DFT results

| formula | space group | theory | V/N [Å3/atom] |
|---|---|---|---|
| InZn2Ti3 | #123 | r2SCAN | 16 |